First-principles data

r²SCAN predicts that the (30-31) surface of HfTi2 (P6/mmm) has a work function φ of 3.27 eV.
r²SCAN gives the Nb<sub>4</sub>WReB<sub>4</sub>(121) surface (P4/m) a work function φ of 4.27 eV.
r²SCAN gives the (01-12) surface of Cu6Ge (R-3m) a work function φ of 4.44 eV.
r²SCAN predicts that the Mo<sub>5</sub>SiAs<sub>2</sub>(321) surface (I4/mcm) has a work function φ of 4.56 eV.
r²SCAN gives the IrCuBe<sub>2</sub>(210) surface (Fm-3m) a work function φ of 4.67 eV.
r²SCAN gives the (100) surface of La2InGe2 (P4/mbm) a work function φ of 3.55 eV.
r²SCAN predicts that the NiCoN(110) surface (P4/mmm) has a work function φ of 4.65 eV.
r²SCAN predicts that the ScCoGa(010) surface (Pnma) has a work function φ of 4.04 eV.